First-principles data

Calculations on a neutral vanadium-on-lithium antisite defect in Li2BaMnV2O8 (space group P-3) (42-atom host supercell) with r²SCAN+rVV10 yield a net spin magnetisation per cell of 19 Bohr magnetons and a highest spin magnetic moment among all atomic sites of 4.309 Bohr magnetons. Calculations on Mn4Ir2Co4CuAuAl4 (space group I-42m) with DFT (PBEsol) yield a cell volume per atom of 12.5 Å³/atom. With DFT (r2SCAN), we obtain for the (110) surface of CrMnRuAs (space group F-43m) (8.3 Å film) a surface energy of 0.92 J/m^2. With SevenNet-l3i5+D3(BJ) (machine-learned potential), we obtain for substitutional aluminum on the mercury site in Cd2HgTe3 (space group Cc) (1 of 6 replaced) a substitutional energy of -0.53 eV. Calculations on Ca6AlFeO2 (space group Fm-3m) with PET-OMat-S (machine-learned potential) yield a bulk elastic modulus of 46 GPa. Calculations on YZnPS (space group R-3m) with rev-vdW-DF2 yield a cell volume per atom of 21.6 Å³/atom. With DFT (PBEsol), we obtain for a neutral tin interstitial in La12AlSn3 (space group P4/mmm) (32-site supercell, all Δμ = 0 relative to the elemental phases) a formation energy E_f of 1.16 eV. Calculations on B substituting for C in Ti2GaC MAX phase (space group P63/mmc) (1 in 8) with DFT (PBEsol) yield a N(E) within ~0.4 eV of E_F of 0.413 states/eV per atom. With hybrid DFT (HSE06), we obtain for a neutral vanadium vacancy (11-fold site) in HfV6P4 (space group P-6m2) (33-site supercell, all Δμ = 0 relative to the elemental phases) (remark: doubtful: it includes the strain energy of another functional's geometry) a formation energy E_f of 2.86 eV. With MACE-MPA-0 (machine-learned potential), we obtain for a neutral arsenic-on-boron antisite defect (site 2 of 2) in Ga4B2As5Sb (space group P3m1) (36-site supercell, all Δμ = 0 relative to the elemental phases) a formation energy E_f of -0.78 eV. With B1WC, we obtain for substitutional antimony on the tellurium site in Ag2Al2Se3Te (space group C2) (1 of 4 replaced) a calculated E_gap (HOMO-LUMO) of 0.977 eV, a net spin magnetisation per cell of 1 Bohr magnetons and a highest spin magnetic moment among all atomic sites of 0.387 Bohr magnetons. Calculations on substitutional palladium on the magnesium site in magnesium oxide (space group Fm-3m) (1 of 27 replaced) with r²SCAN+D3(BJ) yield a net spin magnetisation per cell of 2 Bohr magnetons and a highest spin magnetic moment among all atomic sites of 1.306 Bohr magnetons. Calculations on a (1 0 0)-oriented surface of CdIn2GeAs4 (space group I-42m) (film thickness 6.0 Å) with DFT (PBEsol) yield a surface energy of 0.77 J/m^2. With hybrid DFT (HSE06), we obtain for a (1 1 1)-oriented surface of Ni6In2C (space group Fm-3m) (film thickness 8.6 Å) a work function φ of 4.84 eV. With DFT (r2SCAN), we obtain for Sr3Al3SiGeNbO14 (space group P3) (remark: doubtful) a directional harmonic mean hole mass ⟨1/m_h*⟩⁻¹ of 2.976 m₀. Calculations on a neutral carbon vacancy (next to 4 Ta and 2 Zr) in ZrTa3C4 (space group I4/mmm) (32-atom host supercell) with hybrid DFT (HSE06) yield a N(E) within ~0.4 eV of E_F of 0.257 states/eV per atom.